Simulation summary

HSE06 predicts that ZrTiNbSb (I4/mmm) has a density of states within about 0.4 eV of the Fermi level of 0.528 states/eV per atom, a shear modulus (Hill average) of 71.11 GPa, a Young's modulus (Hill average) of 181.5 GPa, a Poisson's ratio (Hill average) of 0.276, a longitudinal speed of sound in a polycrystal of 5.512 km/s and a transverse speed of sound in a polycrystal of 3.066 km/s.